Formula & Symmetry & Method & Mean electron effective mass [electron masses] \\
\hline
WBr₃Cl & P1̄ & r2SCAN+U+rVV10 & 5.00 \\
Na$_2$TlPuCl$_8$ & P2/m & r2SCAN+rVV10 & 0.88 \\
Ag$_6$GeO$_4$(SO$_4$) & I4$_1$/amd & HSE06 with spin–orbit coupling & 0.61 \\
KInGa2Br8 & P-3 & r2SCAN+rVV10 & 0.48 \\
C$_{10}$H$_{13}$ClN$_3$O$_3$P & P$\bar{1}$ & r2SCAN+rVV10 & 9.10 \\
S (sulfur) & Fddd & r2SCAN+rVV10 & 1.00 \\
Ba$_2$PuTaO$_6$ & C2/m & DFT-r2SCAN & 3.80 \\
C$_4$H$_6$Cl$_2$N$_2$OV & P$\bar{1}$ & r2SCAN+rVV10 & 21.00 \\
Zn$_2$Ti$_2$SnO$_7$ & Cmcm & DFT-r2SCAN & 2.10 \\
C10H13BiCl2O2 & P-1 & r2SCAN+rVV10 & 7.70 \\
Cs$_3$ZnH$_5$ & I4/mcm & DFT-r2SCAN & 0.85 \\
NaMnPaN$_3$ & C2/m & DFT-r2SCAN & 2.00 \\
Mg$_2$TeS & R3m & r2SCAN+rVV10 & 0.27 \\
Cu$_2$NpBr$_6$ & P2$_1$/c & r2SCAN+rVV10 & 47.00 \\
KMnBr$_4$ & P$\bar{1}$ & r2SCAN+U+rVV10 & 1.30 \\
Sr$_5$Bi$_2$OS & P4/mmm & r2SCAN+rVV10 & 0.29 \\